DFT results

At the RPBE level, Os/Os(0001), single adatom at a B-type step (remark: the same calculation in r2SCAN+rVV10 missed its lab check on barriers) shows a hopping barrier on the upper terrace of 0.811 eV, a hopping barrier along the step's foot of 0.936 eV, a barrier for descending the step by a hop, from its upper edge of 0.576 eV, a Ehrlich-Schwoebel barrier by a hop (descent saddle less terrace saddle) of -0.096 eV, a barrier for descending the step by exchange, from its upper edge of 0.932 eV and a Ehrlich-Schwoebel barrier by exchange (descent saddle less terrace saddle) of 0.260 eV. According to DFT-PBEsol, a single Cu adatom at an A step (with a square microfacet) of Pd(111) (remark: the same calculation in r2SCAN+rVV10 missed its lab check on barriers) has a hopping barrier on the upper terrace of 0.126 eV, a hopping barrier along the step's foot of 0.497 eV, a barrier for descending the step by a hop, from its upper edge of 0.523 eV, a Ehrlich-Schwoebel barrier by a hop (descent saddle less terrace saddle) of 0.402 eV, a barrier for descending the step by exchange, from its upper edge of 0.491 eV and a Ehrlich-Schwoebel barrier by exchange (descent saddle less terrace saddle) of 0.370 eV. According to RPBE, a single In adatom at a close-packed step of Pt(100) (remark: the same calculation in r2SCAN+rVV10 missed its lab check on barriers) has a hopping barrier on the upper terrace of 0.433 eV, a hopping barrier along the step's foot of 0.326 eV, a barrier for descending the step by a hop, from its upper edge of 0.468 eV, a Ehrlich-Schwoebel barrier by a hop (descent saddle less terrace saddle) of 0.114 eV, a barrier for descending the step by exchange, from its upper edge of 0.797 eV and a Ehrlich-Schwoebel barrier by exchange (descent saddle less terrace saddle) of 0.443 eV. According to DFT-PBEsol, a single Ag adatom at a close-packed step of Ta(110) (remark: the same calculation in r2SCAN+rVV10 missed its lab check on barriers; the search for paths was incomplete) has a hopping barrier on the upper terrace of 0.310 eV, a hopping barrier along the step's foot of 0.303 eV, a barrier for descending the step by a hop, from its upper edge of 0.514 eV and a Ehrlich-Schwoebel barrier by a hop (descent saddle less terrace saddle) of 0.399 eV.